First-principles data

| formula | space group | system | theory | remark | result |
|---|---|---|---|---|---|
| perovskite SrTiO3 with 4 Sr replaced by Ba in a supercell of 8 formula units | - | one quasi-random cell, (001) film clamped to the lattice of LaNiO3, space group P42mc, pseudocubic axes a ≤ b | PBEsol | not checked against measurements; functionals give different forms of the perovskite cell; for one orientation of the dopants | lattice constant a 3.796 Å; lattice constant b 3.796 Å; lattice constant c 4.272 Å; volume per formula unit 61.55 Å³; mean bond angle at the anions that join octahedra 165.8 degrees |
| SiO2/4H-SiC stack with (0001) and (000-1) interfaces (model 4) | - | O atom (bonded to 1 C at 1.47 Å and 1 Si at 1.67 Å with an angle of 120°; 0.6 Å into the amorphous SiO2 from the interface at the C face (000-1) of 4H-SiC) in a stack | r2SCAN ΔSCF on HSE06 geometries | atoms' shifts narrowly missed their lab check; one small model of the interface | core-level O 1s binding-energy shift (relative to the mean line inside the amorphous SiO2) -0.58 eV |
| Si(001)-(2×1):H surface (termination intact outside the sites involved) | - | band of the rock of SiH3 bonded to Ge (2 modes per cell) at the reacting site after the step SiH4(g) → SiH3* + H* (at the two atoms of one dimer (bare Si and bare Ge)), 2.4 nm² surface cell | rev-vdW-DF2 | the product may have lower forms | harmonic wavenumber (intensity-weighted mean) 489 cm-1 |
| the reaction CH3C(CH3)NH* → CH3C(CH3)N* + H* on Si-terminated TaSi2(10-12) | - | - | rev-vdW-DF2 | this method missed its lab check; the surface itself rearranges | activation barrier from the adsorbed reactant 0.96 eV; energy of the transition state relative to the gas-phase reactant -0.81 eV |
| O interstitial in amorphous In-Ga-O (In:Ga = 1:1) | - | at a site where it rests at charge 0 as a peroxide ion, with O bonded to In at 2.17 Å, In at 2.19 Å, and O bonded to Ga at 1.96 Å, Ga at 2.20 Å, In at 2.29 Å | DD-PBE0 | a learned potential made the glass; not checked against measurements, and a related check on crystals missed; one site in one model | transition level below conduction band (0/-2) 1.38 eV; transition level above valence band (0/-2) 2.39 eV |
| IrAl | Pm-3m | free-standing 0.48 nm diameter [100] nanowire, 4 atoms per repeat, as Al2Ir2 | PBEsol on rescaled r2SCAN geometries | - | density of states at the Fermi level 0.562 states/(eV atom) |
| an O vacancy with added F near the interface of amorphous Al2O3 on amorphous InGaZn4O7 | - | 1.9 Å into the amorphous Al2O3 from interface 1 | HISS | one site in one model; shallow levels aren't counted | stable charge across the gap of amorphous InGaZn4O7 1 e |
| a-InGaZnO4 obtained at a quenching rate of 270 K ps⁻¹ | - | In atom (with a share of the trapped electrons; neighbours O at 2.11, 2.15, 2.17 and 2.18 Å; nearest metal Ga at 3.03 Å; 1.98 Å from the defect) at an O vacancy (charge 0; the missing O was bonded to 2 In and 1 Ga; nearest metals Ga at 1.7 Å, In at 2.0 Å, In at 2.5 Å, Zn at 2.9 Å and In at 3.0 Å) | HSE06 ΔSCF on r2SCAN geometries | not checked against measurements; a learned potential made the glass | core-level In 3d binding-energy shift (relative to its element's mean in the defect-free film) -0.35 eV |
| formation of MoCl3 and HCl from MoCl4 and a free H atom via gas-phase abstraction | - | - | PW6B95-D3(BJ)//ωB97X-D3(BJ) | the same calculation in ωB97M-V missed its lab check on transition metals' reaction enthalpies | reaction enthalpy at 298 K -89.7 kJ/mol |
| clean TiN(100) vs. a-Al2O3 with 7.2 OH/nm² | - | initial uptake of Mo(C6H6)2 after the inhibitor aniline (100 Pa; a layer with a one-molecule gap in each cell wherever it stays), precursor partial pressure 10 Pa | transition-state theory on optB88-vdW//r2SCAN+rVV10 (no better than guessing on published processes) | r2SCAN+rVV10 missed its lab check on sticking probabilities; first steps on ideal surfaces, not a film's selectivity; one patch of a glass that a learned potential made; the slab has a lower form; this approach missed its lab check on selectivity; uptake on TiN(100) is rough | log10 of the uptake rate on TiN(100) over that on Al2O3 (150 °C) 5.3 |
| Ta-doped InGaZnO4 (R3m, 25% of In sites substituted, 3.1×10²¹ cm⁻³) | - | Ga and Zn on separate crystal planes, periodically arranged neutral dopants, cell fixed to the undoped r2SCAN one, spin-orbit interaction omitted | HSE06 on r2SCAN geometries | not checked against measurements | mean energy of the second-lowest majority-spin Ta d level in the conduction band (above the valence band edge) 5.36 eV; bottom of the second-lowest majority-spin Ta d level in the conduction band (above the valence band edge) 5.01 eV; top of the second-lowest majority-spin Ta d level in the conduction band (above the valence band edge) 5.59 eV; filling of the second-lowest majority-spin Ta d level in the conduction band 0.0 %; share on Ta of the second-lowest majority-spin Ta d level in the conduction band 65 % |
| gaseous PtOF2 | - | name: difluorooxoplatinum | binary-encounter-Bethe (BEB) theory on Hartree-Fock orbitals with an ωB97M-V threshold | not checked against measurements; Hartree-Fock's electronic state may differ from DFT's | total electron-impact ionization cross section at 12 eV 0.0106 Å²; total electron-impact ionization cross section at 15 eV 0.186 Å²; total electron-impact ionization cross section at 20 eV 1.16 Å²; total electron-impact ionization cross section at 30 eV 3.54 Å²; total electron-impact ionization cross section at 50 eV 6.05 Å²; total electron-impact ionization cross section at 70 eV 7.07 Å² |
| sinoite (Si2ON2) | - | substitutional Rh impurity at the Si site | r2SCAN | - | distance from the Rh atom to its nearest neighbour, N (charge -4) 2.09 Å; displacement of the Rh atom from the lattice site (charge -4) 0.73 Å |
| reactant complex of the gas-phase ligand exchange IrCp(CO)2 + AlCl3 → IrCl(CO)2 + AlCpCl2 | - | in the singlet electronic state | PBE0-D3(BJ)//ωB97X-D3(BJ) | not checked against measurements | enthalpy at 298 K relative to the separated reactants -127.8 kJ/mol |
| Lu5Si3C | #193 | relaxed using the r2SCAN functional | r2SCAN + spin-orbit coupling + Boltzmann transport with a constant mean free path | not checked against measurements | transverse orbital magnetoresistance Δρ/ρ (averaged over three axes, with field times mean free path at 100 T nm) 2.6 %; transverse orbital magnetoresistance Δρ/ρ (averaged over three axes, with field times mean free path at 1000 T nm) 51 %; longitudinal orbital magnetoresistance Δρ/ρ (averaged over three axes, with field times mean free path at 100 T nm) 0.98 %; longitudinal orbital magnetoresistance Δρ/ρ (averaged over three axes, with field times mean free path at 1000 T nm) 15 % |
| gaseous SnMe3(OH) | - | name: hydroxotrimethyltin | binary-encounter-Bethe (BEB) theory on Hartree-Fock orbitals with an ωB97M-V threshold | not checked against measurements | total electron-impact ionization cross section at 10 eV 0.0469 Å²; total electron-impact ionization cross section at 12 eV 0.481 Å²; total electron-impact ionization cross section at 15 eV 1.54 Å²; total electron-impact ionization cross section at 20 eV 4.87 Å²; total electron-impact ionization cross section at 30 eV 9.58 Å²; total electron-impact ionization cross section at 50 eV 13.4 Å² |
| wurtzite CdS | #186 | substitutional Sn impurity at the S site | DD-RSH-CAM | - | transition level above valence band (0/-1) 2.32 eV; transition level below conduction band (0/-1) 0.49 eV |
| alpha-quartz SiO2 | P3221 | Cr on Si's site, charge -1, spin 3/2, about C2 symmetry, nucleus: Si with 4 O at 1.58 to 1.63 Å, 3.16 Å from the atom with the most spin, mean of 2 alike | PBEsol on HSE06 geometries | the isotropic part lacks core polarization | isotropic ²⁹Si hyperfine coupling a -11.7 MHz; axial ²⁹Si hyperfine coupling b (A∥ = a + 2b) -0.94 MHz |
| PtPb | #194 | - | RPBE + Boltzmann transport with electron-phonon scattering | the same calculation in r2SCAN missed its lab check | phonon-limited resistivity at 295 K (along a) 18.0 μΩ cm; phonon-limited resistivity at 295 K (along c) 34.3 μΩ cm; phonon-limited resistivity at 295 K (from the conductivity's mean over directions) 21.4 μΩ cm; electron mean free path at 295 K, as ρλ over the phonon-limited resistivity 4.94 nm |
| the gas-phase dissociation HfCpCl3⁻ → HfCl3⁻ + Cp | - | - | ωB97M-V//ωB97X-D3(BJ) | not checked against measurements | dissociation energy at 0 K 3.92 eV |
| isolated neutral H–B atom pair | - | lowest state found, head-on (180° c.m. scattering), c.m. energies | scalar-relativistic r2SCAN | not checked against measurements | distance of closest approach (at 1 eV) 0.792 Å; distance of closest approach (at 3 eV) 0.735 Å; distance of closest approach (at 10 eV) 0.615 Å; distance of closest approach (at 30 eV) 0.457 Å; distance of closest approach (at 100 eV) 0.2672 Å; distance of closest approach (at 300 eV) 0.1335 Å |
| decomposition of adsorbed CCO to adsorbed CO and adsorbed atomic carbon on the Mo(321) surface | - | - | rev-vdW-DF2 | - | C-C distance in the transition state (breaking bond) 1.98 Å; magnitude of the transition state's imaginary frequency (rigid slab) 370 cm-1; net Bader charge on the adsorbate in the transition state -1.90 e; zero-point correction to the forward barrier -0.05 eV |
| AlMe3 adsorbed on zinc-blende ZnS(110), with one H2S for each top Zn, a third of them split into SH and H | - | undissociated, 0.82 molecules/nm² | rev-vdW-DF2//r2SCAN+rVV10 | not checked against measurements | adsorption energy (against half a free Al2Me6 molecule) -0.41 eV |
| gas-phase dissociation MoCpH(CO)2 → MoCp(CO)2 + H | - | - | r2SCAN-D4//ωB97X-D3(BJ) | not checked against measurements; a ground state's spin is unsure | bond dissociation energy at 0 K 2.67 eV |